Calculated properties

| formula | space group | functional | largest local spin moment inside an integration sphere [μB] |
|---|---|---|---|
| triclinic Ag₃C₂O₆ | P1̄ | r2SCAN+rVV10 | 0.30 |
| monoclinic SnMoP₂O₈ | C2/m | r2SCAN+U | 1.10 |